Calculated properties

According to ωB97M-V//ωB97X-D3(BJ), the dipolar dissociation (DD) channel e⁻ + BCl2(O2CH) → [O2CH]⁻ + [BCl2]⁺ + e⁻ (gas phase) (remark: not checked against measurements) has a thermochemical threshold energy at 0 K of 9.41 eV.

At the PBEsol on r2SCAN geometries level, the mean line of the regular Pt atoms inside the electrode in a stack of a-ZrO2 between platinum (111) contacts (remark: one small model of the interface) shows a standard deviation over atoms of the initial-state Pt 4f shift of 0.04 eV.

At the RPBE//r2SCAN+rVV10 level, the reaction Ga (second layer) + Ge (top layer) → Ga (top layer) + Ge (second layer) (direct exchange between the top two layers; the two bonded atoms swap places directly, with no adatom or vacancy to help) on clean Ge(001)-2×1 (2.56 nm² cell) (remark: not checked against measurements) shows an activation barrier of 0.71 eV, a reverse barrier of 1.02 eV and an overall barrier (largest rise from any state to a later one) of 0.71 eV.

At the ωB97M-V/SMD//B3LYP-D4 with no outer waters level, aqueous [Co(CH4N2O)(H2O)5]²⁺ (octahedral, quartet, ligand bound by 1 carbonyl O; ligand, in any protonation state: urea) shows a HOMO energy of -10.342 eV, a LUMO energy (may be a diffuse state) of 0.378 eV, a continuum solvation energy of -848.2 kJ/mol and a dipole moment (about the center of mass) of 7.07 D.

According to PBE0-D3(BJ)//ωB97X-D3(BJ), the gas-phase dissociative electron attachment e⁻ + AlBr3(OMe2) → AlBr2(OMe2)⁻ + Br (remark: not checked against measurements) has a thermochemical threshold energy at 0 K of 2.85 eV.

At the rev-vdW-DF2//r2SCAN+rVV10 level, Sn(NMe2)4 adsorbed on amorphous HfO2 with 6.7 OH per nm² (coverage 0.84 per nm², reacted: SnC8H25N4 (with H from the surface, on Hf and O)) (remark: not checked against measurements; one small patch, and a learned potential made the glass; other products may be lower) shows a reactive adsorption energy from the gas (negative if exothermic) of -2.04 eV.

At the LAK on r2SCAN geometries level, an O atom (neighbours Zn at 2.00 Å (which has 4 O), Zn at 2.08 Å (5 O), In at 2.11 Å (4 O), In at 2.15 Å (4 O); 2.41 Å from the defect) at an O vacancy holding one H (charge +1; as H on metal; the missing O was bonded to 4 In; nearest metals In at 2.2 Å, In at 2.2 Å, In at 2.5 Å, In at 3.1 Å and Zn at 3.4 Å) in amorphous In-Ga-Zn oxide (In:Ga:Zn = 10:1:1) (remark: such values missed their lab check; a learned potential made the glass) shows a quadrupole coupling C_Q of ¹⁷O of 2.00 MHz and a field-gradient asymmetry η of 0.44.

According to B3LYP-D4/C-PCM, the transition state in the aqueous oxidation of the Ge-H bond of GeH2(GeH3)-H (a cluster model of germanium) by HO2⁻ (3 further explicit waters, etchant at 1 mol/L, one-step oxidation; at this point: Ge-O forms, H-O forms, Ge-H breaks and O-O breaks) has a Ge-H distance (bond to the leaving group) of 1.663 Å, a magnitude of the imaginary frequency of 766 cm-1, a Ge-O distance (forming bond) of 2.799 Å and an angle between the forming bond and the bond to the leaving group of 15 degrees.

At the DD-PBE0 on r2SCAN+rVV10 geometries level, anatase TiO2 with 2 In for Ti and 2 Ta for Ti in 8 formula units (lowest arrangement found, stress-free, space group P-1) (remark: not checked against measurements) shows a theoretical band gap of 3.98 eV.

At the RPBE//PBE0-D3(BJ) level, the gas-phase reaction Co(tmeda)Cl2 → CoCl2 + tmeda (tmeda: tetramethylethylenediamine) (remark: not checked against measurements) shows a reaction enthalpy at 298 K of 121.8 kJ/mol.

According to PBEsol (partly with r2SCAN force constants) + T-matrix and Boltzmann transport, a bromine-on-nitrogen substitution (BrN) in wurtzite GaN (P63mc) (charge +2, no free-carrier scattering, averaged over directions) (remark: the same calculation in r2SCAN missed its lab check on dopants that give free carriers; the defect's scattering is probably a little low) has a lattice thermal conductivity at 300 K (1e17 defects/cm³) of 224 W/(m K), a lattice thermal conductivity at 300 K (1e18 defects/cm³) of 218 W/(m K), a lattice thermal conductivity at 300 K (1e19 defects/cm³) of 179 W/(m K), a lattice thermal conductivity at 300 K (1e20 defects/cm³) of 92.9 W/(m K) and a lattice thermal conductivity at 300 K (1e21 defects/cm³) of 35.7 W/(m K).

At the PBE0-D3(BJ)//ωB97X-D3(BJ) level, the gas-phase ion-pair formation e⁻ + Hthd → thd⁺ (rearranged) + H⁻ + e⁻ (parent molecule: 2,2,6,6-tetramethyl-3,5-heptanedione (enol), thd: the neutral radical of the 2,2,6,6-tetramethyl-3,5-heptanedionato ligand) (remark: not checked against measurements) shows a thermochemical threshold energy at 0 K of 9.62 eV.

At the rev-vdW-DF2 with HSE06 band edges level, a tungsten-on-titanium substitution (WTi) in anatase (O2Ti) (with the pure elements as reservoirs) (remark: not checked against measurements) shows a formation energy with Fermi level in mid gap of 0.86 eV and a most stable charge with Fermi level in mid gap of 2 e.

According to ωB97X-D3(BJ), the gas-phase reaction Ti(N(CH3)2)4 + cyclo[NHSiH2NHSiH2] → Ti(cyclo[NSiH2NHSiH2])(N(CH3)2)3 + HN(CH3)2 (second reactant: a molecular model of a silazane ring of two Si; surface modeled: silicon nitride) has a Ti-N distance (new bond in the first product) of 1.93 Å, a Ti-N Mayer bond order (new bond in the first product) of 0.90, a Hirshfeld charge on the Ti in the first product of 0.52 e, a H-N distance (new bond in the second product) of 1.01 Å and a H-N Mayer bond order (new bond in the second product) of 0.98.

At the PBEsol level, the perovskite modification of BaTiO3 ((001) film at -1% biaxial strain, space group Cm, pseudocubic axes a ≤ b) (remark: the same calculation in PBEsol on the r2SCAN+rVV10 structure missed its lab check; functionals give different space groups) shows an optical permittivity along a of 6.24, an optical permittivity along b of 6.24 and an optical permittivity along c of 5.71.

According to a collision-limit estimate on CCSD(T)//PBE0-D3(BJ), the gas-phase reaction TaF3(OH)2 → TaF2(OH)2 + F (remark: not checked against measurements) has a log10 of an upper bound on the high-pressure rate constant in s⁻¹ (200 °C) of -48.0, a log10 of an upper bound on the high-pressure rate constant in s⁻¹ (300 °C) of -36.6 and a log10 of an upper bound on the high-pressure rate constant in s⁻¹ (400 °C) of -28.6.

According to LAK on r2SCAN geometries, Si-doped ZnO (P63mc, 2.08% of Zn sites substituted, 8.8×10²⁰ cm⁻³) (periodic array of neutral dopants, at the undoped r2SCAN lattice, no spin-orbit coupling) (remark: the same calculation in HSE06 missed its lab check) has a theoretical change in the band gap (undoped host with as many electrons in jellium) of -0.015 eV, a rise of the absorption edge (undoped host with as many electrons in jellium) of 1.605 eV, an optical effective mass (undoped host with as many electrons in jellium) of 0.519 m_e and a unscreened plasma energy (undoped host with as many electrons in jellium) of 2.16 eV.

According to RPBE on r2SCAN geometries, Sc_Ru at the unstable stacking fault (USF) of the [001](110) slip system in AlRu (Pm-3m) (remark: not checked against measurements; the reference site may not be converged; the straight path's top, though a path that relaxes sideways is lower) has a segregation energy (on the site nearest the fault plane, negative if bound) of -0.609 eV.

According to PBE0-D3(BJ), gaseous YCp2Me has a shortest Y-C distance (centre to ligand) of 2.376 Å, a longest Y-C distance (centre to ligand) of 2.631 Å, an intrinsic atomic orbital charge on the central Y of 1.31 e and a Bader charge on the central Y of 1.97 e.

At the r2SCAN + a Boltzmann size-effect model level, orthorhombic Ni2Si ((011) top surface, current in that plane and perpendicular to [100], single crystal with fully diffuse surfaces) (remark: not checked against measurements; its bulk resistivity comes from a calculation that missed its lab check) shows a thin-film resistivity at 295 K (5 nm thick) of 32.7 μΩ cm, a thin-film resistivity at 295 K (10 nm thick) of 26.2 μΩ cm and a thin-film resistivity at 295 K (20 nm thick) of 22.7 μΩ cm.

According to PBEsol on r2SCAN geometries, nickel diffusing by the vacancy mechanism in NTa (P-6m2) (on Ta's site, paired with a vacancy of Ta, rich limits set by the pure elements or spontaneous vacancies, ignoring other compounds) (remark: the same calculation in r2SCAN missed its lab check; a lower path may be missing; diffusion in real samples may be far faster) has an activation energy of diffusion with equilibrium vacancies (Ta-rich) of 6.26 eV and an activation energy of diffusion with equilibrium vacancies (N-rich) of 3.60 eV.

At the r2SCAN+rVV10 level, the anatase polymorph of TiO2 with substitution of 1 Ti by P and 1 O by N in every 8 formula units (lowest arrangement found, stress-free, space group P1) (remark: not checked against measurements) shows a share of O in the valence band edge of 0.53, a share of N in the valence band edge of 0.40, a share of Ti in the valence band edge of 0.07 and a share of Ti in the conduction band edge of 0.96.

At the ωB97M-V/SMD//B3LYP-D4 with 12 explicit outer waters level, [Cd(C3H4N2)(H2O)5]²⁺(aq) ⇌ [Cd(C3H4N2)(OH)(H2O)4]⁺(aq) + H⁺(aq) (ligand, in any protonation state: imidazole) (remark: this method missed its lab check; the method's mean absolute error on like measurements is 1.6 log units) shows a pKa at 25 °C of 9.2 and a standard Gibbs energy of reaction at 25 °C of 52.2 kJ/mol.

According to r2SCAN ΔSCF on r2SCAN+rVV10 geometries, a C atom (in C8H13Pt; bonded to H, 2 C and Pt, and to Mo of the surface) of the adsorbed product of the step Pt(MeCp)Me3 → Pt(MeCp)Me2* + Me* on bare Mo(110) (coverage 0.89 per nm²) (remark: its lab check passed, but had no case like this; the product may have lower forms) has a core-level C 1s binding energy (from the Fermi level, calibrated to one measured line) of 284.31 eV.